Computed values

Crystal & System & Method & TS bond length of the new Al-O bond [Å] & TS bond length of the new H-O bond [Å] & TS bond length of the new H-C bond [Å] & Transition-state O-H bond length, shorter of the two bonds broken [Å] & Transition-state O-H bond length, longer of the two bonds broken [Å] & TS bond length of the scissile Al-C bond [Å] \\
\hline
α-cristobalite SiO2(101) with 4.9 single silanols per nm² & reaction O-AlMe2* + tBuOH → O-AlMe(OtBu)* + CH4 (co-reactant's ligand exchange; following O-H* + AlMe3 → O-AlMe2* + CH4; the grafted Al is bonded to one O and one OH of the surface), 1.63 nm² cell & r2SCAN+rVV10 & 1.88 & 1.39 & 1.39 & 1.08 & 1.26 & 2.05 \\